Simulation summary

| Formula | Symmetry | Case | Functional | Binding energy (BE) of one additional Ga atom [eV] | V(host + one Ga atom) − V(host) [Å³] | Difference in total cell magnetic moment (with minus without one interstitial Ga atom) [μB] |
|---|---|---|---|---|---|---|
| TiW7 | Im-3m | interstitial Ga | r2SCAN | -7.43 | 21.3 | 0.00 |